Simulation summary

When InPdBa (P-6m2) is calculated with r2SCAN+rVV10, the formation energy is -0.6 eV/atom.

We ran optB86b-vdW on TaSn₂S₃Te₃ (P3m1) and found that its volume is 25 Å³/atom.